| Crystal | Space group | Method | Remark | Total energy with respect to the Amm2 structure [meV atom⁻¹] |
|---|---|---|---|---|
| cubic barium titanate | Pm-3m | rigid-ion Morse (force field) | - | 0.00 |
| rhombohedral PZT 50/50 | R3m | PBE | - | -1.78 |
| orthorhombic lead zirconate | Pnma | MACE-MPA-0 (machine-learned potential) | doubtful | 0.66 |
| tetragonal HfO6Sr2Zr | I4/m | PBEsol | - | -37.21 |
| CoFe | R-3m | r²SCAN | doubtful: it includes the strain energy of another functional's geometry | 147.4 |
| rhombohedral ordered PbS0.5Se0.5 | R-3m | PBE | doubtful: it includes the strain energy of another functional's geometry | -62.04 |
| K2TaNbO6 | Fm-3m | LDA | doubtful: it includes the strain energy of another functional's geometry | -1.58 |
| tetragonal CuPt | P4/mmm | PET-OMat-S (machine-learned potential) | - | -164.3 |